r2SCAN gives TaVMo<sub>6</sub> in No. 123 a density of electronic states at ε<sub>F</sub> of 0.48 per eV per atom.
r²SCAN+U gives KCrF<sub>3</sub> in No. 140 an enthalpy of formation of -2.87 eV atom⁻¹.
r²SCAN+U+rVV10 predicts that Ca<sub>4</sub>Cu<sub>3</sub>Am<sub>2</sub>O<sub>8</sub>Cl<sub>4</sub> in No. 139 has a n(Cu 3d) per atom summed over filled states of 9.3, an occupied Cu 3d band centre relative to E<sub>F</sub> of -4.83 eV, a n(Am 6d) per atom summed over filled states of 1.2, an occupied Am 6d band centre relative to E<sub>F</sub> of -4.61 eV, a n(Am 5f) per atom summed over filled states of 6.2 and an occupied Am 5f band centre relative to E<sub>F</sub> of -0.87 eV.
r2SCAN gives KPdZrF<sub>7</sub> in No. 52 a size of the Zr NMR quadrupolar coupling C<sub>Q</sub> of 18.6 MHz and a position of the highest-frequency peak in the zirconium NQR spectrum of 4.98 MHz.
r2SCAN gives Hf<sub>6</sub>TiSb<sub>2</sub> in No. 189 an enthalpy of formation of -0.35 eV atom⁻¹.
r2SCAN gives ScRu<sub>3</sub>Ga<sub>2</sub> in No. 164 an Im ε<sub>inter</sub> at ħω = 0.5 eV of 121, an Im ε<sub>inter</sub> at ħω = 0.75 eV of 37, an Im ε<sub>inter</sub> at ħω = 1 eV of 20, an Im ε<sub>inter</sub> at ħω = 1.25 eV of 15, an Im ε<sub>inter</sub> at ħω = 1.5 eV of 15 and an Im ε<sub>inter</sub> at ħω = 2 eV of 12.
r2SCAN gives TaNb2Au in P4mm a Nb–Nb nearest-neighbor distance of 2.81 Å, a Ta–Nb nearest-neighbor distance of 2.82 Å and a Ta–Au nearest-neighbor distance of 2.88 Å.
r2SCAN predicts that Rb<sub>3</sub>Ca<sub>2</sub>PbF<sub>9</sub> in No. 164 has an in-plane (ab) electron effective mass of 1.4 m0 and a m<sub>e</sub>*[001] of 2.3 m0.
r2SCAN gives Th<sub>2</sub>U<sub>2</sub>N<sub>7</sub> in No. 227 a U–N nearest-neighbor distance of 2.16 Å and a Th–N nearest-neighbor distance of 2.37 Å.
r2SCAN gives Ca3Au4Zn4 in Immm a (ρλ)_max (worst transport axis) of 18.6 ×10⁻¹⁶ Ω m².
r²SCAN+rVV10 shifted to the HSE06 gap gives Ba<sub>3</sub>SnAs<sub>4</sub> in No. 62 a n<sub>∞</sub> of 3.50, a high-frequency dielectric constant ε<sub>∞</sub> of 12.2, a refractive index at a wavelength of 589 nm of 3.45, a Δn(λ → ∞) of 0.656, a birefringence value (Δn) at λ = 589 nm of 1.379 and a threshold energy for direct absorption of 1 per micrometer of 1.22 eV.
HSE06 predicts that C<sub>14</sub>H<sub>14</sub>Cl<sub>2</sub>N<sub>4</sub>Pb in No. 13 has a calculated smallest direct gap of 2.90 eV, a calculated E<sub>g</sub> (with SOC) of 2.82 eV and a calculated E<sub>g</sub>^dir (with SOC) of 2.87 eV.
r²SCAN+U predicts that SrCo(SO<sub>4</sub>)<sub>2</sub> in No. 148 has a bulk modulus B<sub>0</sub> of 68 GPa.
r2SCAN gives EuB12H12 in P31c an electron density-of-states effective mass of 7.0 m0, an effective density of states in the conduction band at 300 K of 4.6e+20 cm⁻³, a CB1–CB2 separation within the CBM spin channel of 0.00 eV, an absolute energy difference between the majority- and minority-spin conduction band edges of 0.26 eV and a ΔE to next VB (same spin) of 0.00 eV.
r2SCAN predicts that LiTl<sub>2</sub>GaF<sub>6</sub> in No. 225 has a ΔE<sub>hull</sub> of 10 meV/atom, an E<sub>coh</sub> of 4.00 eV atom⁻¹, a density of 7.20 g/cm^3 and a formation energy with SOC of -2.570 eV atom⁻¹.
r²SCAN shifted to the HSE06 gap+SOC gives KBi(IO<sub>3</sub>)<sub>3</sub>(OH) in No. 2 a n<sub>∞</sub> of 2.03, a high-frequency dielectric constant ε<sub>∞</sub> of 4.13, a refractive index at a wavelength of 589 nm of 2.10, a Δn(λ → ∞) of 0.156, a birefringence value (Δn) at λ = 589 nm of 0.175 and a V-number of 20.
r2SCAN gives Zr<sub>3</sub>AsSe<sub>3</sub> in No. 214 an elastic constant C<sub>11</sub> of 182 GPa, an elastic constant C<sub>12</sub> of 20.3 GPa and an elastic constant C<sub>44</sub> of 35.4 GPa.
r²SCAN+rVV10 gives Sr<sub>3</sub>SnS<sub>4</sub> in No. 47 a tin electric field gradient (V<sub>zz</sub>) of -2.29 ×10²¹ V/m² and an asymmetry parameter of the electric field gradient at Sn of 0.13.
r²SCAN+rVV10 gives Sr<sub>3</sub>Sb<sub>4</sub> in No. 43 a calculated E<sub>g</sub>^dir (with SOC) of 0.60 eV.
r2SCAN predicts that CaMoB<sub>4</sub> in No. 191 has a bulk modulus B<sub>0</sub> of 202 GPa.
r2SCAN gives MgCr<sub>2</sub>Pd<sub>8</sub> in No. 12 a total magnetic moment per atom of 0.00 μB/atom.
r²SCAN+U predicts that Sc<sub>2</sub>V<sub>2</sub>O<sub>7</sub> in No. 2 has an elastic constant C<sub>24</sub> of 10.2 GPa, an elastic constant C<sub>25</sub> of 7.7 GPa, an elastic constant C<sub>26</sub> of 1.5 GPa, an elastic constant C<sub>34</sub> of 1.6 GPa, an elastic constant C<sub>35</sub> of -25.2 GPa and an elastic constant C<sub>36</sub> of -9.4 GPa.
r2SCAN predicts that K<sub>2</sub>AgF<sub>5</sub> in No. 15 has a V/N of 17.7 A^3/atom.
r²SCAN+rVV10 gives Tl4Br3Cl in P2/c a mean Tl Bader volume of 32.7 Å3, a mean Br Bader volume of 38.8 Å3 and a mean Cl Bader volume of 33.0 Å3.